First-principles data

formula & system & method & remark & ω$_{harm}$ [1/cm] \\
\hline
clean (2 × 1) Si(001) surface & band of the bend of SiH bonded to two Cl and Ge (the lower in wavenumber of 2 such; one mode per cell) at the reacting site after the step SiH2Cl2(g) → SiHCl2* + H* (at the two atoms of one dimer (bare Ge and bare Ge)), A$_{cell}$ = 2.4 nm² & DFT (PBEsol) & the product may have lower forms & 696 \\
amorphous SiO$_{2}$ surface with 4.1 OH groups per nm² & band of the O-H stretch of hydrogen-bonded OH bonded to Hf and Si (one mode per cell) at the reacting site after the step O-H* + HfCl4 → O-HfCl3* + HCl, A$_{cell}$ = 1.5 nm² & rev-vdW-DF2 & such values missed their lab check in r2SCAN+rVV10; one small patch, and a learned potential made the glass; the product may have lower forms & 3305 \\